compound, symmetry, case, experiment, theory, remark, result
ZrSi2N4, No. 6, -2% uniaxial deformation along [100], -, PBE, -, theoretical band-gap energy 2.17 eV
HfTaV2Si4, No. 47, -, -, PET-MAD-S 1.6 (machine-learned potential), -, ΔE_f -0.25 eV/atom
hexagonal Ni2In, -, under an applied pressure of 3 GPa, -, r2SCAN, -, theoretical band-gap energy 0.00 eV
HFeSe2, No. 63, -, -, PBEsol, -, crystallographic density D_x 5.593 g/cm³; average nearest-neighbor distance 2.048 Å; unit cell dimension a 3.499 Å; b-axis lattice constant 15.75 Å; c lattice constant 4.629 Å; mean first-shell distance ⟨R⟩ for the Se site 2.188 Å
nickeline (NiAs), No. 194, -, "formation enthalpy -72 kJ/mol, or -0.373 eV/atom (hexagonal, 298 K)", r2SCAN, doubtful: it includes the strain energy of another functional's geometry, ΔE_f -0.29 eV/atom
GaBP2, No. 156, +1% isotropic strain within the (0001) plane, -, GW (G₀W₀@PBEsol), -, theoretical band-gap energy 1.08 eV
NiSnC, No. 216, -, -, r2SCAN, without LO-TO splitting, maximum zone-center phonon frequency (no LO-TO splitting) 249 cm⁻¹
PbSnS2, No. 8, -, -, LDA, doubtful: it includes the strain energy of another functional's geometry, relative energy vs. the C2/m polymorph 0.39 meV/atom